{"formula": "the reaction Rh(CH2CHCH2)3* + O* → Rh(CH2CHCH2)2* + CH2CHCH2O* on Rh(111)", "xc": "optB88-vdW//rev-vdW-DF2", "remark": "the same calculation in rev-vdW-DF2 missed its lab check; a lower path, on which other bonds change too, may exist; the barrier may be far too high, as the path may not begin at the reactant's lowest pose; only an estimate, as no saddle converged", "activation barrier with respect to the separately adsorbed reactants [eV]": 0.65}